Calculated properties

Within DFT (r2SCAN), cleavage fracture on a (111) plane decorated with P_Si substitutional defects in cubic Si (Fd$\bar{3}$m) (Γ_P = 7.8 nm⁻² (1 per primitive 2D cell), cell charge q = 0, cleaved between atomic planes spaced by 2.36 Å) (remark: not checked against measurements) is found to have a change in relaxed ideal work of fracture per P atom (energy at the new surface minus that in the bulk, negative if embrittling) of -1.54 eV, a relative change in relaxed work of separation with respect to the pure crystal of -61.4 % and a relaxed W$_{sep}$ (total for the two surfaces) of 1.211 J m-2.